Calculated properties

We ran ωB97M-V/C-PCM//B3LYP-D4 on the aqueous cleavage of the Si-O bond of Si(OH)2-O in the ring Si(OH)2O(Si(OH)2O) (a cluster model of strained SiO2) by OH⁻ (3 additional explicit H₂O, etchant at 1 mol L⁻¹, associative reaction path) (remark: this method missed its lab check; the change with temperature is unreliable) and found that its log10 of the pseudo-first-order Eyring rate constant per bond in s⁻¹ at 80 °C and 1 mol/L etchant is 6.7.

We ran r²SCAN+rVV10 on r²SCAN geometries on Sn interstitial in hydrogenated amorphous silicon nitride (a-SiN:H, 20 at.% H) (charge state q = +4, electron chemical potential at midgap, average over the cells' most stable sites) (remark: not checked against measurements; the glass is a bond-switching model; the guest binds to a flaw of the glass in some cells) and found that its E_sol (ref. bulk Sn) is 7.59 eV and its solution energy relative to a free tin atom is 4.20 eV.

When a Se substitutional on Si in zinc blende Si0.5Ge0.5 (atomically ordered alloy, net magnetization 0 μB/cell (q = +2), 1 μB/cell (q = +1)) is calculated with HISS (remark: such values missed their lab check), the vertical luminescence energy for conduction-band electron capture, initial defect charge +2 is 0.67 eV, the Franck-Condon photoionization energy for electron release from charge +1 is 0.73 eV, the vertical emission energy for recombination of a valence band hole with the defect in charge state +1 is 0.62 eV and the vertical valence-band-to-defect transition energy, initial charge +2 is 0.68 eV.

We ran RPBE//r²SCAN+rVV10 on the reaction HBr(g) → Br(surface) + 1/2 H2(g) on initially clean Ru(0001) after adsorption of 4.0 Br atoms per nm² (cell area 0.76 nm²) (remark: r2SCAN+rVV10 missed its lab check) and found that its ΔEr averaged over coverage from 0 to this value is -1.44 eV.

We ran ωB97M-V//ωB97X-D3(BJ) on the gas-phase dissociation Ir(MeCp)(CO)⁺ → Ir(CO)⁺ + MeCp (remark: not checked against measurements) and found that its dissociation energy D_0 is 4.88 eV.

When the aqueous conversion of [TiOF(H2O)4]⁺ (distorted octahedral, singlet) to [TiF(OH)2(H2O)2]⁺ (trigonal bipyramidal, singlet) (atom balance closed with H2O(liq)) is calculated with PBE0-D3(BJ)/SMD//B3LYP-D4 with no outer waters (remark: not checked against measurements), the standard Gibbs energy change (ΔG°, 25 °C) is 8.9 kJ mol⁻¹.

When V_O near the interfaces of a HfO2/SiO2 bilayer on Si(001) (1.1 Å into the amorphous HfO2 from interface 2, the first interface of SiO2 with HfO2, total charge 0, reaction: the O vacancy + H2 → 2 H on its cations) is calculated with r²SCAN+rVV10 (remark: one path at one site in one model; the start was held apart, and is no minimum; the H2 is bound to the site; a doubtful saddle; no saddle lies above both ends; not checked against measurements), the activation energy of the forward reaction is 0.00 eV.

We ran r²SCAN+rVV10//rev-vdW-DF2 on EtCp adsorbed on Co(0001) (remark: the same calculation in rev-vdW-DF2 missed its lab check) and found that its E_f (vs. CH4(g), H2(g)) is 6.15 eV.

We ran B2GP-PLYP-D3(BJ)//ωB97X-D3(BJ) on the gas-phase dissociative electron attachment e⁻ + SO2(OH) → SO(OH)⁻ + O (remark: not checked against measurements) and found that its thermochemical threshold at 0 K is 2.71 eV.

When gaseous IrOF2 (name: difluorooxoiridium) is calculated with PBE0-D3(BJ)//ωB97X-D3(BJ) (remark: not checked against measurements), the vertical IP is 10.78 eV, the AIE is 10.49 eV, the E(neutral) − E(anion) with both at the neutral equilibrium geometry is 2.02 eV, the EA_ad is 2.86 eV and the vertical detachment energy (VDE) of the anion is 3.45 eV.

We ran r²SCAN+rVV10 on the reaction [C2H5O]* + MoCl5 → Cl* + [C2H5O]MoCl4 at a full inhibitor layer of ethanol (bound by EtOH → C2H5O* + ½ H2; 6.7 per nm²) on bare TiN(100) (1.78 nm² cell) (remark: not checked against measurements; from a constrained structure, not a true saddle; the adsorbed precursor is ionized, so this holds only at about one per cell) and found that its activation barrier from the adsorbed state is 1.65 eV.

When an excess Cd atom in non-crystalline Al2O3 (charge state +2, averaged over cells) is calculated with r²SCAN (remark: not checked against measurements; a learned potential made the glass; a lower path may be missing), the Em for migration 10 Å away from the lowest-energy site is 3.44 eV.